Simulation summary

formula & case & method & remark & (+2/0) charge transition level above the Si VBM [eV] \\
\hline
V_O close to the interface in SiO$_2$/Si(001) model 3 & distance to interface 1 = 5.6 Å, in a-SiO$_2$, Si coordination number 2 & HISS & one site in one model; one charge is only metastable; the same calculation in HSE06 missed its lab check & -0.55 \\